Computed values

According to HSE06 on r2SCAN geometries, an O atom (neighbours Zn at 1.86 Å (which has 3 O), Zn at 1.92 Å (4 O), In at 2.11 Å (5 O); 3.58 Å from the defect) at an O vacancy (charge +1; the missing O was bonded to 2 Ga and 1 Zn; nearest metals Ga at 1.8 Å, Ga at 1.8 Å, Zn at 2.1 Å, Zn at 2.9 Å and Zn at 3.6 Å) in amorphous InGaZnO4 of low density (5.24 g/cm³) (remark: not checked against measurements; a learned potential made the glass; the structure isn't a minimum in HSE06; this form is never the stable one in HSE06) has an isotropic component of the ¹⁷O hyperfine tensor of -32.3 MHz, a principal value of A(¹⁷O) with the smallest magnitude of -21.4 MHz, a ¹⁷O hyperfine principal value (intermediate in magnitude) of -21.8 MHz and a ¹⁷O hyperfine coupling Azz (largest-magnitude principal value) of -53.8 MHz.